We ran r²SCAN + one-dimensional multiphonon theory with HSE06 coupling on the W-Si pair (WHf–SiHf) in monoclinic hafnium oxide (P21/c, #14) (overall spin moment 1 μB when the defect charge is -1, 2 μB when it is -2, metastable arrangement when it is -1) (remark: may be a broken-symmetry spin state; the carrier changes its orbital on the way; other routes probably dominate; such values missed their lab check badly, and real capture can be far faster) and found that its direct non-radiative multiphonon capture cross-section for electrons at room temperature, defect initially in charge state -1 is 1.2e-20 cm².